crystal & symmetry & functional & result \\
\hline
C12H12CoN10O10S2 & P-1 & r²SCAN+rVV10 & 11 component of the elastic stiffness tensor in Voigt notation 17.8 GPa; 12 component of the elastic stiffness tensor in Voigt notation 18.4 GPa; 13 component of the elastic stiffness tensor in Voigt notation 12.8 GPa; 22 component of the elastic stiffness tensor in Voigt notation 42.3 GPa; 23 component of the elastic stiffness tensor in Voigt notation 13.9 GPa; 33 component of the elastic stiffness tensor in Voigt notation 30.2 GPa \\
monoclinic Ti$_{4}$NbRu & C2/m & r²SCAN & 44 component of the elastic stiffness tensor in Voigt notation 56.9 GPa; 55 component of the elastic stiffness tensor in Voigt notation 54.7 GPa; 66 component of the elastic stiffness tensor in Voigt notation 67.3 GPa; 15 component of the elastic stiffness tensor in Voigt notation 4.2 GPa; 25 component of the elastic stiffness tensor in Voigt notation -1.8 GPa; 35 component of the elastic stiffness tensor in Voigt notation -3.0 GPa \\